DFT results

YAl2N3 [Cmc21], Be on Al's site by the study of a defect (r²SCAN, against HSE06's band edges, with one trapped carrier's self-interaction removed) -> dopant's formation energy in mid-gap 1.57 eV
CsSbSe2 [C2/c], Sn on Sb's site by the study of a defect (r²SCAN, against HSE06's band edges, with one trapped carrier's self-interaction removed) -> dopant's formation energy in mid-gap 0.54 eV
KSc(CO3)2 [R-3c], carbon-site boron (B_C) by the study of a defect (r²SCAN, against HSE06's band edges, with one trapped carrier's self-interaction removed) -> dopant's formation energy in mid-gap 0.13 eV
ordered CsSbTe0.5S1.5 [P-1], antimony-site tin (Sn_Sb) by the study of a defect (r²SCAN+rVV10, against HSE06's band edges, with one trapped carrier's self-interaction removed) -> dopant's formation energy in mid-gap 0.52 eV
Zn2AsBr [I-42d], zinc-site lithium (Li_Zn) by the study of a defect (r²SCAN+rVV10, against HSE06's band edges, with one trapped carrier's self-interaction removed) -> dopant's formation energy in mid-gap 1.32 eV
PbCd3Si2O9 [P21/c], cadmium-site sodium (Na_Cd) by the study of a defect (r²SCAN, against HSE06's band edges, with one trapped carrier's self-interaction removed) -> dopant's formation energy in mid-gap 0.85 eV
ordered K0.5Na0.5GaO2 [Pc], gallium-site zinc (Zn_Ga) by the study of a defect (r²SCAN, against HSE06's band edges, with one trapped carrier's self-interaction removed) -> dopant's formation energy in mid-gap 0.63 eV
ZnIBr [Pmmn], zinc-site lithium (Li_Zn) by the study of a defect (r²SCAN+rVV10, against HSE06's band edges, with one trapped carrier's self-interaction removed) -> dopant's formation energy in mid-gap 0.73 eV